DFT results

Task: estimate the r²SCAN+rVV10 result for a shorted capacitor of polar (Pca21) Hf0.5Zr0.5O2 (001) between RuAl(110) electrodes (8 cation planes thick, ordered alloy, CsCl-type RuAl strained to fit the film, abrupt single-domain model, polarization counted from cubic fluorite) (remark: not checked against measurements).
Answer: out-of-plane electric field in the film (negative if it opposes the polarization) 0.2 MV/cm

Q: What does rev-vdW-DF2//r²SCAN+rVV10 give for the reaction AlMe2(OiPr) → AlMe(OiPr)* + Me* (dissociative adsorption) on Ta(110) clean surface (cell cross-section 1.23 nm² parallel to the surface) (remark: r2SCAN+rVV10 missed its lab check on barriers; a barrierless path may exist; a lower path may exist; the saddle may be that of another motion)?
A: The activation barrier (from the adsorbed state) is 0.08 eV, the transition-state energy (relative to the separated reactants) is -2.44 eV and the reverse barrier is 0.67 eV.

Task: estimate the DD-RSH-CAM result for a tantalum substitutional on zirconium (Ta_Zr) in hafnium zirconate (HfZrO4) (Cmmm) (remark: spin-orbit coupling matters here, and is left out; less sure for a partly filled d or f shell; the carriers may be the host's own; a charge may not be stable; this method missed its lab check).
Answer: transition level below conduction band (0/-1) 0.60 eV

Task: estimate the r2SCAN meta-GGA result for P63mc 4H-SiC with 6.25% Ti occupancy of the C sublattice (3.0×10²¹ cm⁻³) (neutral dopant in a periodic supercell, quasi-cubic site with 4 Si neighbors, undoped r2SCAN lattice parameters, C_s site symmetry, without SOC) (remark: not checked against measurements; the structure may be peculiar to so small a cell).
Answer: shift of the valence band edge on doping (aligned at the host's cores) -0.270 eV, spectral weight kept by the valence band edge 72 % and share of the valence band edge on Ti 2.6 %